| compound | system | theory | reciprocal of the direction-averaged inverse hole effective mass [m_e] | total energy per atom referenced to zero strain [meV per atom] | average in-plane stress (tensile positive) [GPa] | lab value |
|---|---|---|---|---|---|---|
| alpha-GeTe | biaxial ε∥ = -2%, (0001) plane | DFT (PBE) | 0.187 | 6.343 | -1.813 | GeTe (R3m): hole mass 0.3 m_e (2e+20 carriers per cm³, density-of-states) |